First-principles data

Compound	Symmetry	Case	Theory	Remark	Result
parallel bilayer of CdI2-type ZnBr2 in AbC CaB stacking	-	sites lettered from the bottom, anions in capitals	rev-vdW-DF2	not checked against measurements; sensitive to the choice of valence shells	energy relative to AbC AbC stacking 53.32 meV per unit cell; interlayer spacing between the facing atomic planes 3.808 Å
MgZnSe2	P-4m2	Cu on Zn's site, an ordered alloy	hybrid DFT (HSE06)	less sure for a partly filled d or f shell; the host's gap may be too narrow; this method missed its lab check	transition level above valence band (0/-1) 1.01 eV; transition level below conduction band (0/-1) 1.93 eV
AlHI2 adsorbed on Al/Cu-terminated η2-CuAl(001) (axes b < c < a)	-	-	rev-vdW-DF2	this method missed its lab check	adsorption energy (negative if bound) -2.30 eV; formation energy (against Al(s), HI(g) and H2(g)) -3.72 eV
Σ3 asymmetric tilt boundary between the (22$\bar{1}$) and (001) grains of rock-salt HfN, tilted about [1$\bar{1}$0]	-	-	r²SCAN + Landauer transport	this method missed its lab check on pure metals' clean boundaries; a lower structure may exist; may not be converged	specific resistance 2.04 fΩ m²; mean electron reflection probability (incident from the (22-1) grain) 70.9 %; mean electron reflection probability (incident from the (001) grain) 68.1 %; Landauer conductance per area 0.3408 ×10¹⁵ S/m²
SiH$_{3}$ adsorbed on Ru(10$\bar{1}$5) precovered with 2.4 Me-amd per nm²	-	1.69 nm² cell, Me-amd: N,N'-dimethylacetamidinate	r²SCAN+rVV10//rev-vdW-DF2	the same calculation in rev-vdW-DF2 missed its lab check on clean surfaces; an adsorbed state may be short-lived	formation energy (against SiH4(g) and H2(g)) -2.59 eV
diamond cubic Si	Fd-3m	interstitial Si, net spin 1 μB at charge +1 and 0 μB at charge 0, in a metastable form at charge 0	DFT (r2SCAN)	one charge is never the lowest (negative U); this method missed its lab check	transition level above valence band (+1/0) 0.46 eV; transition level below conduction band (+1/0) 0.32 eV
β-silicon carbide	-	Ag-for-Si substitution, in its lowest form at each charge	hybrid DFT (HSE06)	not checked against measurements	transition level above valence band (+1/0) 0.40 eV; pressure coefficient of the transition level's height above the valence band (+1/0) 4 meV/GPa; pressure coefficient of the transition level's depth below the conduction band (+1/0) -6 meV/GPa
NiAl (nickel monoaluminide)	Pm$\bar{3}$m, cubic	yttrium impurity atoms dissolved, rich limits set by the pure elements or spontaneous vacancies, ignoring other compounds	optB86b-vdW on r²SCAN geometries	the same calculation in r2SCAN missed its lab check	equilibrium activation energy of diffusion by Al vacancies, from its most stable site (Ni-rich) 2.21 eV; equilibrium activation energy of diffusion by Al vacancies, from its most stable site (Al-rich) 3.27 eV
zinc-blende gallium arsenide	-	Mg-Si pair (Mg$_{Ga}$–Si$_{Ga}$), charge 0, Cs symmetry, atom: the defect's Mg, with 4 As as neighbours	DFT (r2SCAN)	-	on-site force constant (stiffest axis, with all other atoms held) 8.08 eV/Å²; on-site force constant (middle axis, with all other atoms held) 7.82 eV/Å²; on-site force constant (softest axis, with all other atoms held) 7.18 eV/Å²
reduced-density amorphous InGaZnO$_{4}$ (ρ = 5.24 g cm⁻³)	-	hydroxyl's O at interstitial H (charge -1; with two electrons trapped on metals)	LAK ΔSCF on r²SCAN geometries	a learned potential made the glass; without the cell's charged background, about 0.2 eV higher per unit of positive charge; some sites may ionize in a larger cell; some sites aren't minima in HSE06; most sites include a lasting rearrangement of the glass; most sites are probably less stable than at charge +1	core-level O 1s binding-energy shift (relative to its element's mean in the defect-free film, mean over the 7 sites where it's bonded to 1 In and 1 Zn) 0.90 eV; core-level O 1s binding-energy shift (relative to its element's mean in the defect-free film, mean over the 4 sites where it's bonded to 1 In and 2 Zn) 1.36 eV
transition state in the aqueous oxidation of the Si-Ge bond of Si(GeH3)3-GeH3 (a cluster model of SiGe) by ClO⁻	-	3 further explicit waters, etchant at 1 mol/L, one-step oxidation; at this point: Si-O forms, Ge-O forms, Si-Ge breaks and O-Cl breaks	ωB97M-V/SMD//B3LYP-D4	-	Si-Ge Wiberg bond order (bond to the leaving group) 0.79; intrinsic atomic orbital charge on the central Si 0.36 e; intrinsic atomic orbital charge on the leaving Ge 0.21 e; Si-O Wiberg bond order (forming bond) 0.42
conversion of one W(CO)$_{6}$(g) with 18 H$_{2}$(g) to W(s), releasing 6 CH$_{4}$(g) and 6 H$_{2}$O(g)	-	-	ωB97M-V with measured sublimation enthalpies	this method missed its lab check	reaction enthalpy at 298 K -11.11 eV